Simulation summary

Crystal; Symmetry; System; Theory; Remark; Computed band-gap energy [eV]; experiment
SrPd2Ge2; #139; fixed SrNi2Ge2 cell; r2SCAN; -; 0.00; unstrained SrPd2Ge2 (ThCr2Si2 type, I4/mmm): band gap = 0 eV (a metal, no gap)
Ru2TiAl3; Pmmm; -; PBE; -; 0.00; -
BiSbS3; #5; +1.2% biaxial strain parallel to (100); PBE; -; 1.26; -
Ga2S2Te; #109; at p = 4 GPa; PBEsol; -; 1.58; -
Fe2Co3Ni3; P-4m2; +2.25% biaxial strain in the (001) plane, other dimensions held; PBEsol; -; 0.00; -
MgLi; #221; fixed MgAu cell; LDA; -; 0.00; -
RbAsF6; R-3; -; HSE06@PBE; -; 7.55; -
Ba3HfSn2O9; #123; -3% biaxial strain parallel to (001); mBJ; -; 3.43; -
CaHfAg2Sn4; P4/mmm; -; PBEsol; -; 0.00; -
HgPbO3; #155; -; PBE; -; 0.00; -
Ge3HfSn2O9; P4mm; -; rVV10; -; 1.53; -
Ti4Pt3NiSi8; #6; -1% [001] uniaxial strain; PBE; -; 0.00; -
Ge9C; Cm; +3% biaxial strain in the (010) plane, other dimensions held; PBEsol; -; 0.00; -
Ta7Co6 μ phase; -; -; r2SCAN; -; 0.00; -
yttrium metaborate (YB3O6); #72; -2.4% biaxial strain parallel to (100); PBEsol; -; 5.12; -
Cd2BiAsS6; #162; P-31m atomic arrangement with 67% mixed pairs; HSE06@PBE; doubtful: the step to a band edge, which was taken from another method's bands, may not hold here; 0.50; -